formula & space group & theory & direct optical absorption onset E_onset at 1 μm⁻¹ [eV] & calculated absorption onset relative to the band gap [eV] & direct optical absorption onset E_onset at 10 μm⁻¹ [eV] & direct optical absorption coefficient α at λ = 589 nm [per μm] & theoretical maximum power conversion efficiency of a 0.5 μm thick solar cell from direct absorption [%] \\
\hline
CoPbBr4 & Cmcm & r2SCAN+U+rVV10 shifted to the HSE06 gap & 3.47 & 0.16 & 3.68 & 0.00 & 1.4 \\
C13H14N6O3 & P-1 & r2SCAN+rVV10 shifted to the HSE06 gap & 4.28 & 0.03 & 4.60 & 0.00 & 0.0 \\
C15H15F3N2O2S & P-1 & r2SCAN+rVV10 shifted to the HSE06 gap & 3.85 & 0.08 & 3.86 & 0.00 & 0.2 \\
VMgO3 & Cmcm & r2SCAN+U shifted to the HSE06 gap & 4.35 & 0.14 & 4.53 & 0.00 & 0.0 \\
C12H19BiCl2N2 & P-1 & r2SCAN+rVV10 shifted to the HSE06 gap & 4.74 & 0.08 & 4.89 & 0.00 & 0.0 \\
GaTl3K2Br6 & C2/m & r2SCAN+rVV10 shifted to the HSE06 gap & 3.12 & 0.03 & 3.93 & 0.00 & 3.2 \\
ZnBiF5 & P2_1/c & r2SCAN shifted to the HSE06 gap & 6.43 & 0.49 & 6.79 & 0.00 & 0.0 \\
BaCuMgF7 & P21/c & r2SCAN shifted to the HSE06 gap & 3.67 & 0.14 & 4.08 & 0.00 & 0.6 \\
Sr2ScHO3 & P4/nmm & r2SCAN shifted to the HSE06 gap & 5.16 & 0.33 & 5.72 & 0.00 & 0.0 \\
NpPbTlCl6 & P-31c & r2SCAN+rVV10 shifted to the HSE06 gap & 4.49 & 0.81 & 5.02 & 0.00 & 0.1 \\
MgPdF6 & P-31c & r2SCAN shifted to the HSE06 gap & 4.35 & 0.27 & 4.54 & 0.00 & 0.0 \\
C14H22Cl4N4 & P-1 & r2SCAN+rVV10 shifted to the HSE06 gap & 4.15 & 0.13 & 4.46 & 0.00 & 0.0 \\